Computed values

InBN2 [R3m] by PET-OMat-S (machine-learned potential) => lowest optical phonon at the zone centre (negative if imaginary) 161.7 cm⁻¹
Sc2GaN3 [Immm] by PBE => density 5.061 g/cm³, mean distance to the nearest neighbour 2.193 Å, lattice constant a 3.143 Å, lattice constant b 4.515 Å, lattice constant c 9.324 Å, mean distance from the Ga site to its 6 nearest neighbours 2.207 Å